First-principles data

vdW-DF2 gives Zn2Cd3SSe4 (Imm2) (under biaxial strain of +1.5% in the (001) plane) a calculated electronic band gap of 0.36 eV.

DFT-r2SCAN predicts that In3Ga3AlP7 (indium gallium aluminum phosphide) (R3m) has a calculated direct gap E_g,dir of 1.258 eV.